Hf3TiS8, 2D slab
functional: HSE06
theoretical bandgap: 1.68 eV